crystal & space group & system & theory & remark & result & experimental value \\
\hline
ScPd2Zn & I4/mmm & - & r2SCAN meta-GGA & - & density ρ 8.60 g/cm^3; ΔE vs. competing phases -11 meV/atom; cohesive energy of the solid 4.23 eV/atom; total density of states (TDOS) at EF 0.37 per eV per atom & - \\
ScGe2 & Cmcm & (041) surface & DFT-LDA & - & workfunction 4.66 eV & - \\
Fe₂Pd₇(011) slab & No. 69 & - & r2SCAN meta-GGA & - & workfunction 4.41 eV & - \\
LaY₂Hf₆N₉ & No. 162 & - & r2SCAN meta-GGA & - & rigidity modulus 155 GPa; tensile modulus 379 GPa & - \\
USbO5 & C2/c & - & r2SCAN+U & - & rigidity modulus 89 GPa; tensile modulus 230 GPa & - \\
BaNi₅Ga₃ & No. 187 & - & r2SCAN meta-GGA & - & E_surf for the lowest-energy termination of the most easily formed face 0.46 J/m^2; work function ϕ of the energetically favoured termination of the easiest-to-form crystal face 2.90 eV & - \\
YPd₄AgHg & No. 119 & - & r2SCAN meta-GGA & - & rigidity modulus 31 GPa; tensile modulus 86 GPa & - \\
ordered K₀.₅Na₀.₅Si & No. 142 & - & HSE06 hybrid DFT & - & calculated VBM–CBM gap 1.31 eV & - \\
K₂Ba(O₂)₂ & No. 12 & - & r2SCAN meta-GGA & - & EST (hole) 0.96 eV; single-particle level of the hole polaron measured from the VBM 2.21 eV & - \\
Ni₅BeB₂ & No. 140 & - & the RPA on formation and cohesion (on r2SCAN's orbitals) & - & E_f (RPA) -0.23 eV/atom; RPA atomization energy per atom 4.69 eV/atom & - \\
MgAlSbTe & Pca21 & - & r2SCAN+rVV10 & - & E_form -0.58 eV/atom & - \\
NiSn₃ & No. 64 & - & r2SCAN meta-GGA & - & density ρ 8.09 g/cm^3; cohesive energy of the solid 3.63 eV/atom; total density of states (TDOS) at EF 0.359 per eV per atom & - \\
Zr₈N₉ & No. 164 & - & r2SCAN meta-GGA & - & volume per atom 12.4 Å³ per atom & - \\
Li₃Ba₃Sm₂ScO₉ & No. 15 & - & HSE06 hybrid DFT & 4f levels left out & calculated VBM–CBM gap 4.40 eV & - \\
Cu₃HfTa₃O₁₂ & No. 13 & - & r2SCAN meta-GGA & - & volume per atom 11.5 Å³ per atom & - \\
ordered In₀.₅Ga₀.₅O & No. 166 & - & r2SCAN meta-GGA & - & E_form -1.64 eV/atom & - \\
Ag₁₄BiIn₇Ga₆O₂₈ & No. 147 & - & r2SCANh & - & calculated VBM–CBM gap 1.68 eV & - \\
Lu₂O₂(CO₃) & No. 63 & - & r2SCAN meta-GGA & - & calculated lowest direct bandgap 5.00 eV & - \\
Ag & Amm2 & - & r2SCAN+rVV10 & - & K0 71 GPa & Ag (Fm-3m): bulk modulus = 105 GPa (adiabatic) \\
Hf₃Mo₂Si₃(10-10) slab & No. 193 & - & r2SCAN meta-GGA & - & γ_surf 2.35 J/m^2 & - \\
RbKSe & No. 216 & - & HSE06 hybrid DFT & - & calculated lowest direct bandgap 3.03 eV & - \\
Na₅Ta₁₂N₂₀(201) slab & No. 12 & - & r2SCAN meta-GGA & - & workfunction 2.86 eV & - \\
Cs₂HfO₃ & No. 63 & - & r2SCAN+rVV10 & - & volume per atom 21.0 Å³ per atom & - \\
Tl₂SrTe₂ & No. 166 & - & HSE06 hybrid DFT & - & calculated lowest direct bandgap 1.90 eV; calculated band gap in the presence of spin-orbit coupling 1.29 eV & - \\
Sc₂CoGa(110) slab & No. 225 & - & r2SCAN meta-GGA & on (110), next to Co and Sc & adsorption energy ΔE_ads of CH₄ dissociated into neighboring fragments, calculated with r2SCAN -1.48 eV & - \\
RhTaO₄ & No. 35 & start: r²SCAN & G0W0 from r2SCAN & - & minimum direct G0W0 band gap (r2SCAN starting point) 1.48 eV; offset of the smallest direct gap above the band gap in G0W0 starting from r2SCAN 0.04 eV & - \\
NaLuO2 & R-3m & - & DD-r2SCANH with spin-orbit coupling & - & excess of the smallest direct bandgap over the fundamental bandgap at the DD-r2SCANH level 0.00 eV & - \\
Rb₂PuO₄ & No. 139 & - & r2SCAN meta-GGA & - & calculated VBM–CBM gap 0.56 eV & - \\
Al₄Mo₂O₉ & No. 12 & - & r2SCAN+U & - & E_form -2.87 eV/atom & - \\
Te₃SO₁₂ & No. 2 & - & r2SCAN+D4 & - & total magnetic moment per atom 0.00 μB per atom & - \\
IrTa₇Nb₇ReO₄₀ & No. 1 & - & r2SCANh & - & calculated VBM–CBM gap 1.70 eV & - \\
LaBi22MoAs8Se24 & P1 & - & r2SCAN+rVV10 & the magnetic order is undecided & total magnetic moment per atom 0.05 μB per atom & - \\